Calculated properties

monoclinic ZrO₂, Ti at the Zr position, charge +2, spin 1, about C1 symmetry, nucleus: Zr with 7 O at 2.02 to 2.33 Å, 2.33 Å from the atom with the most spin
functional: r2SCAN on HSE06 geometries
remark: hardly checked against measurements for such a metal; a lower, rearranged state exists; the isotropic part is numerically unsure by about 3 MHz; the isotropic part lacks core polarization; in a test radical the isotropic part was over 25% off the all-electron value
isotropic ⁹¹Zr hyperfine coupling a: 8.10 MHz

HfZrO₄ (space group Pc), Al–vacancy defect pair (Al_Hf–Vac_O), polar orthorhombic phase, Hf and Zr in alternate (001) planes, charge 0, spin 1/2, on the O site with 2 Hf and 2 Zr at a mean 2.19 Å, about C1 symmetry, nucleus: Zr with 6 O at 2.04 to 2.28 Å, 3.45 Å from the atom with the most spin
functional: r2SCAN on HSE06 geometries
remark: hardly checked against measurements for such a metal; much of the isotropic part may be the PAW potential's error; the isotropic part is numerically unsure by about 3 MHz; the orbital term is left out, and may be large; the isotropic part lacks core polarization; in a test radical the isotropic part was over 25% off the all-electron value
isotropic ⁹¹Zr hyperfine coupling a: -7.22 MHz